First-principles data

We ran evGW0@r²SCAN on Bi2MoO6 (I-42m) and found that its computed smallest direct gap is 3.958 eV. We ran r²SCAN+D3(BJ) on C7H6FN3O4S2 (P1) (+2.4% biaxial strain parallel to (001), zero out-of-plane strain) and found that its computed smallest direct gap is 3.885 eV. We ran LDA+SOC on AlFe2 (P-3m1) and found that its net moment is 1.36 μB per atom. We ran HSE06 on As2CsO8Ta (C2/m) (+0.5% isotropic strain within the (010) plane) (remark: doubtful) and found that its hole mass (harmonic mean over directions) is 4.209 m_e. We ran vdW-DF-C09 on Ba6HgMg (I4/mmm) (remark: without LO-TO splitting) and found that its top optical phonon is 188 cm⁻¹. We ran HSE06+D3 on C4H5I3O3 (P-1) (pressure: 6 GPa) and found that its mean electron mass is 0.75 electron masses. We ran PBEsol on CrMoN4W2 (P-62m) and found that its energy of formation is -0.49 eV per atom. We ran HISS on Sr2Te3 (P-1) and found that its computed smallest direct gap is 1.623 eV, its shear modulus (Hill average) is 13.22 GPa, its Young's modulus (Hill average) is 34.84 GPa, its Poisson's ratio (Hill average) is 0.318, its longitudinal speed of sound in a polycrystal is 3.175 km/s and its transverse speed of sound in a polycrystal is 1.640 km/s.